DFT results

Calculations on rhombohedral bismuth scandium oxide (R3̄, rhombohedral) with r²SCAN yield a mean phonon frequency (Bi) of 101 cm-1, a mean phonon frequency (Sc) of 273 cm-1 and a mean phonon frequency (O) of 358 cm-1.